1. PtCu3 (space group Pm-3m), on the lattice of PtNi3: PBEsol (remark: doubtful) average Fermi velocity 5.079 10⁵ m/s
2. delta-HfN: LDA (remark: doubtful) average Fermi velocity 11.53 10⁵ m/s
3. hcp Sc (space group P63/mmc): PBE (remark: doubtful) average Fermi velocity 2.252 10⁵ m/s
4. L11 NiCu, +1% isotropic strain within the (0001) plane: PBEsol average Fermi velocity 3.427 10⁵ m/s, largest on-site spin moment 0.100 μ_B, strain energy 2.506 meV/atom, mean biaxial stress (tension positive) 3.809 GPa